Calculated properties

With r2SCAN+rVV10, we obtain for BaBiO3(111) (C2/m) covered by BaF2(110) (Fm-3m) an ideal work of separation (W_sep) of 0.694 J/m^2, a shortest distance across the interface of 2.54 angstrom and an interfacial dipole shift of -1.89 eV.

With r2SCAN+rVV10, we obtain for AlN(11-20) (P63mc) covered by Pd7Se4(100) (P21212) (remark: this method failed a lab check: work of separation) an ideal work of separation (W_sep) of 1.84 J/m^2.

Calculations on MgO2H2(0001) (P-3m1) covered by Cu(111) (Fm-3m) with r2SCAN+rVV10 (remark: this method failed a lab check: work of separation) yield an ideal work of separation (W_sep) of 0.434 J/m^2.

With r2SCAN+rVV10, we obtain for Ga2O3(10-11) (R-3c) covered by CuSe2(010) (Pnnm) (remark: this method failed a lab check: work of separation) an ideal work of separation (W_sep) of 0.467 J/m^2.

With r2SCAN+rVV10, we obtain for ThP(100) (Fm-3m) covered by Cu(100) (Fm-3m) an ideal work of separation (W_sep) of 2.22 J/m^2, a shortest distance across the interface of 2.46 angstrom and a contact potential of 1.70 eV.

Calculations on MgTe(10-10) (P63mc) covered by BeF2(10-10) (P3121) with r2SCAN+rVV10 yield an ideal work of separation (W_sep) of 0.694 J/m^2, a shortest distance across the interface of 1.90 angstrom and an interfacial dipole shift of -0.663 eV.

Calculations on Fm-3m Au(111) on P2/c MgWO4(010) with r2SCAN+rVV10 (remark: this method failed a lab check: work of separation) yield an ideal work of separation (W_sep) of 0.521 J/m^2.

With r2SCAN+rVV10, we obtain for TbN(100) (Fm-3m) covered by SrTiO3(100) (Pm-3m) an ideal work of separation (W_sep) of 1.39 J/m^2, a shortest distance across the interface of 1.99 angstrom and an interfacial dipole shift of 1.47 eV.

Calculations on the LaAlO3(11−20) (rhombohedral perovskite type)–TiAl(101) interface with r2SCAN+rVV10 (remark: this method failed a lab check: a work of adhesion's change between two substrates) yield a separation work of 1.83 J/m^2, an interfacial work of adhesion (bounded above by 2γ of the metal) of 1.83 J/m^2 and a wetting angle of 96.2 deg.

Calculations on Pm-3m MgAu(100) on Fm-3m ZrN(100) with r2SCAN+rVV10 yield an ideal work of separation (W_sep) of 2.16 J/m^2, a shortest distance across the interface of 2.16 angstrom and a contact potential of 1.35 eV.

With r2SCAN+rVV10, we obtain for the YF3(001) (β-YF3 type)–Zr(0001) interface (remark: this method failed a lab check: a work of adhesion's change between two substrates) a separation work of 1.26 J/m^2, an interfacial work of adhesion (bounded above by 2γ of the metal) of 1.26 J/m^2 and a wetting angle of 111 deg.

With r2SCAN+rVV10, we obtain for ZrN(100) (Fm-3m) covered by MoO2(100) (P42/mnm) an ideal work of separation (W_sep) of 2.19 J/m^2, a shortest distance across the interface of 2.05 angstrom and a contact potential of 4.06 eV.

Calculations on CsF(110) (Fm-3m) covered by LiCl(100) (Fm-3m), coincidence cell 2 with r2SCAN+rVV10 yield an ideal work of separation (W_sep) of 0.316 J/m^2, a shortest distance across the interface of 1.75 angstrom and an interfacial dipole shift of 0.857 eV.

With r2SCAN+rVV10, we obtain for CaI2(0001) (P-3m1) covered by In(101) (I4/mmm) (remark: this method failed a lab check: work of separation) an ideal work of separation (W_sep) of 0.215 J/m^2.

Calculations on Sc2S3(111) (Fddd) covered by LiF(100) (Fm-3m) with r2SCAN+rVV10 yield an ideal work of separation (W_sep) of 0.298 J/m^2, a shortest distance across the interface of 2.06 angstrom and an interfacial dipole shift of -1.95 eV.

Calculations on Fd-3m SrPd2(100) on Fm-3m LiBr(100) with r2SCAN+rVV10 (remark: this method failed a lab check: work of separation) yield an ideal work of separation (W_sep) of 0.585 J/m^2.

With r2SCAN+rVV10, we obtain for BeSe(110) (F-43m) covered by KF(100) (Fm-3m) an ideal work of separation (W_sep) of 0.165 J/m^2, a shortest distance across the interface of 3.36 angstrom and an interfacial dipole shift of -0.196 eV.

With r2SCAN+rVV10, we obtain for BaTiF6(01-12) (R-3m) covered by PdHg(101) (P4/mmm) (remark: this method failed a lab check: work of separation) an ideal work of separation (W_sep) of 0.399 J/m^2.

With r2SCAN+rVV10, we obtain for Rb2PtS2(001) (Immm) covered by Ar(100) (Fm-3m) an ideal work of separation (W_sep) of 0.145 J/m^2, a shortest distance across the interface of 3.58 angstrom and an interfacial dipole shift of 0.0204 eV.

Calculations on SnF4(001) (I4/mmm) covered by FeCo(110) (Pm-3m) with r2SCAN+rVV10 (remark: this method failed a lab check: work of separation) yield an ideal work of separation (W_sep) of 0.746 J/m^2.

Calculations on LaBr3(11-20) (P63/m) covered by RbCaF3(100) (Pm-3m) with r2SCAN+rVV10 yield an ideal work of separation (W_sep) of 0.183 J/m^2, a shortest distance across the interface of 3.12 angstrom and an interfacial dipole shift of 0.180 eV.

Calculations on TiSi2(001) (Fddd) covered by Pd2Si(11-21) (P-62m), coincidence cell 4 with r2SCAN+rVV10 yield an ideal work of separation (W_sep) of 2.79 J/m^2, a shortest distance across the interface of 2.38 angstrom and a contact potential of 1.46 eV.

With r2SCAN+rVV10, we obtain for the GeO2(110) (rutile structure)–Rh(001) interface (remark: this method failed a lab check: a work of adhesion's change between two substrates) a separation work of 1.73 J/m^2, an interfacial work of adhesion (bounded above by 2γ of the metal) of 1.73 J/m^2 and a wetting angle of 116 deg.

Calculations on V6C5(0001) (P3112) covered by Co(10-11) (P63/mmc), coincidence cell 2 with r2SCAN+rVV10 yield an ideal work of separation (W_sep) of 5.25 J/m^2, a shortest distance across the interface of 1.89 angstrom and a contact potential of -0.694 eV.

With r2SCAN+rVV10, we obtain for Sr3GeO(100) (Pnma) covered by HfO2(110) (Fm-3m) an ideal work of separation (W_sep) of 1.22 J/m^2, a shortest distance across the interface of 2.46 angstrom and an interfacial dipole shift of 0.182 eV.

With r2SCAN+rVV10, we obtain for LaP(100) (Fm-3m) covered by BaO(100) (Fm-3m) an ideal work of separation (W_sep) of 0.619 J/m^2, a shortest distance across the interface of 2.33 angstrom and an interfacial dipole shift of -2.22 eV.

With r2SCAN+rVV10, we obtain for HfO2(110) (Pca21) covered by SrF2(110) (Fm-3m), coincidence cell 2 an ideal work of separation (W_sep) of 1.39 J/m^2, a shortest distance across the interface of 2.06 angstrom and an interfacial dipole shift of -1.34 eV.

With r2SCAN+rVV10, we obtain for AgInS2(110) (I-42d) covered by LiI(100) (Fm-3m), coincidence cell 2 an ideal work of separation (W_sep) of 0.396 J/m^2, a shortest distance across the interface of 2.39 angstrom and an interfacial dipole shift of -0.658 eV.

Calculations on AlSb(100) (F-43m) covered by LiF(100) (Fm-3m) with r2SCAN+rVV10 yield an ideal work of separation (W_sep) of 0.386 J/m^2, a shortest distance across the interface of 1.86 angstrom and an interfacial dipole shift of -2.56 eV.

With r2SCAN+rVV10, we obtain for Co(0001) on SrMoO4(112) (scheelite structure) (remark: this method failed a lab check: a work of adhesion's change between two substrates) a separation work of 0.890 J/m^2, an interfacial work of adhesion (bounded above by 2γ of the metal) of 0.889 J/m^2 and a wetting angle of 131 deg.

Calculations on Im-3m Mo(110) on Pnma SrSnO3(010), fit 3 with r2SCAN+rVV10 (remark: this method failed a lab check: work of separation) yield an ideal work of separation (W_sep) of 3.31 J/m^2.

Calculations on I4/mmm NbPd3(001) on Pnma CaTiO3(010) with r2SCAN+rVV10 (remark: this method failed a lab check: work of separation) yield an ideal work of separation (W_sep) of 2.65 J/m^2.